gaseous Mg2(NiPr2)2(tBu)2, from the crystal with space group P21/c, Z = 4 per primitive cell | rev-vdW-DF2 | molecular dipole moment: 0.77 D | mean Mg–C bond distance: 2.155 Å | mean Mg–N bond distance: 2.115 Å | mean d(Mg···Mg), bridged: 2.908 Å
amorphous In-Ga mixed oxide with a molar In-to-Ga ratio of 1:5, Ga atom (bonded to 4 O; to 5 O without the defect; 2.59 Å from the defect) at an O vacancy with two H 4.2 and 7.2 Å away (charge +2; as one H on metal and a hydroxyl; the missing O was bonded to 3 Ga; the metals nearest to the vacant site are Ga at 1.9 Å, Ga at 2.2 Å, Ga at 2.3 Å, Ga at 3.0 Å and Ga at 3.0 Å) | r2SCAN meta-GGA (remark: such values missed their lab check; a learned potential made the glass) | ⁷¹Ga C_Q: 19.8 MHz | asymmetry parameter of the nuclear quadrupole interaction: 0.62